DFT results

Crystal  Symmetry  System  Functional  Remark  Result
hydroxylated α-cristobalite SiO2(101) (single silanols, 4.9 OH/nm²)  -  band of the O-H stretch of hydrogen-bonded OH bonded to Si (the lower in wavenumber of 2 such; one mode per cell) at the reacting site after the step Mg-O-H* + Hf(NMe2)4 → Mg-O-Hf(NMe2)3* + HNMe2 (earlier: MgCp2 binds at O-H and loses Cp as CpH, then H2O replaces the grafted group's Cp with OH, releasing CpH), cell area 1.6 nm²  rev-vdW-DF2  the product may have lower forms  average bond length for the stretching mode 1.027 Å
theta-aluminium oxide  C2/m  Mg on the Al site, 6-fold O-coordinated Al site, mean distance 1.93 Å, total magnetic moment 1 μB for q = 0 and 0 μB for q = -1  HISS  -  ΔQ (0/-1) 1.72 amu^½ Å; maximum displacement of any atom between the q = 0 and q = -1 geometries 0.19 Å
Si vacancy near the SiO2/Si(111) interface  -  in Si, 3.8 Å from interface 2, site coordinated by 4 Si, E_F at the Si VBM, chemical potential referenced to Si  HISS  one site in one model; the defect moves or rebonds away from this site; not checked against measurements  E_form(q = +2) 3.01 eV
cleavage of the Sn–O bond by H3PO4 in water for the SnF3-OSn(OH)3 cluster model of SnO2  -  3 additional explicit water molecules, 1 M etchant, pathway in which the metal first binds the incoming group  ωB97M-V/C-PCM//B3LYP-D4  this method missed its lab check; the change with temperature is unreliable; rough, as its top isn't a saddle; the metal has fewer neighbors than in many solids, so may react far more easily than its film; the metal may hold too few waters; ωB97M-V's barriers on metals are below measured ones; forms with a further bridge, which can be much lower, were left out  lg(k/s⁻¹) per bond from Eyring theory at 80 °C and c(etchant) = 1 mol/L 1.2; lg(k/s⁻¹) per bond from Eyring theory at 160 °C and c(etchant) = 1 mol/L 3.2
near-interface V_O–Cl defect in an a-HfO2/ML WS2 stack  -  d_int = 1.1 Å (in a-HfO2, from interface #1)  HSE06+D3(BJ)  one site in one model; shallow levels aren't counted  charge state of lowest formation energy for E_F from E_v to E_c of monolayer WS2 1 e
HfO2  Pca21  Si on Hf's site next to Ta on Hf's site, in its lowest form at each charge  HSE  not checked against measurements  defect relaxation volume in charge state -1 at E_F = E_VBM 2.5 Å3; V_rel (q = -1, E_F = CBM) 1.1 Å3; dE_f/dε_∥ ((001) biaxial strain, tension positive, charge state -1, E_F = E_VBM) -155 meV/%; first derivative of the defect formation energy with respect to tensile strain, [100] uniaxial stress, q = -1, Fermi level pinned at the top of the valence band -52 meV/%
β-Si3N4(0001) with 6.0 NH2 and 6.0 NH per nm²  -  etch step (*N)2SiF2 + CHF3(g) → (*N)SiF3 + *N(CHF2) (CHF3 breaking the Si-N back bond; once the site has reacted with 1 HF; the site also has a dative bond to *NH2), 1.50 nm² cell  r2SCAN+rVV10  -  energy of the highest occupied state of the initial slab, referenced to vacuum -4.59 eV; pre-reaction lowest unoccupied energy level of the slab with respect to vacuum -0.72 eV; out-of-plane dipole change per cell at the transition state (relative to the surface before reaction, positive outwards) 0.00 e Å
CH2CH2OH adsorbed on Ru(0001) precovered with 1.3 dmbd per nm²  -  1.59 nm² cell, dmbd: 2,3-dimethylbutadiene  rev-vdW-DF2  -  q_Bader(ads) -0.29 e; adsorption-induced work function shift Δφ -0.23 eV; wavenumber of the stiffest harmonic adsorbate mode 3504 cm^-1
CHCHCCHC* → CHCHCCH* + C* over the Mo/Si-terminated tetragonal MoSi2(110) surface  -  -  harmonic transition-state theory on rev-vdW-DF2  this method missed its lab check on barriers  decadic logarithm of the forward rate coefficient in s⁻¹ at 200 °C -0.8; decadic logarithm of the forward rate coefficient in s⁻¹ at 300 °C 1.6; decadic logarithm of the forward rate coefficient in s⁻¹ at 400 °C 3.3; 300 °C reverse rate constant per site at unit coverages, log10(k/s⁻¹) 1.0
amorphous indium gallium zinc oxide with an atomic ratio of In:Ga:Zn = 5:1:6  -  O atom (bonded to 2 In and 2 Zn; 3.09 Å from the defect) at an O vacancy (charge +2; the missing O was bonded to 4 Zn; nearest metals Zn at 2.5 Å, Zn at 2.6 Å, Zn at 2.6 Å, Zn at 2.9 Å and Zn at 3.0 Å)  r²SCAN  not checked against measurements; a learned potential made the glass; without the cell's charged background, about 0.2 eV higher per unit of positive charge; with the core hole its sign may differ  O 1s binding energy shift in the initial-state approximation, relative to the O mean in the pristine film 0.28 eV; initial-state O 1s core-level shift (CLS) from the same atom's binding energy in the pristine structure 0.20 eV
non-crystalline InGaZnO4 formed by cooling at 3 kelvin per picosecond  -  Ga atom (neighbours O at 1.82, 1.95 and 1.98 Å; H at 1.56 Å; nearest metal Zn at 3.08 Å; 1.56 Å from the defect) at an O vacancy holding one H (charge -1; as H on metal; the missing O was bonded to 3 Ga; nearest metals Ga at 1.7 Å, Ga at 2.0 Å, Ga at 2.2 Å, Ga at 3.0 Å and Zn at 3.3 Å)  HSE06 ΔSCF on r2SCAN geometries  not checked against measurements; a learned potential made the glass; metals trap two of the electrons, and in HSE06 such forms are almost never as stable as charge +1; without the cell's charged background, about 0.2 eV higher per unit of positive charge  Ga 2p core-level binding energy shift relative to the Ga average in the defect-free film -0.37 eV
amorphous In-Ga-O with In:Ga = 1:1  -  O atom (bonded to 1 In and 2 Ga; 2.56 Å from the defect) at interstitial H (charge -1; as H on metal; nearest metals Ga at 1.8 Å, In at 2.1 Å, In at 2.3 Å, In at 3.0 Å and Ga at 3.3 Å)  LAK on r2SCAN geometries  such values missed their lab check; a learned potential made the glass; usually not the lowest form at this charge  C_Q (e²qQ/h) of ¹⁷O 3.81 MHz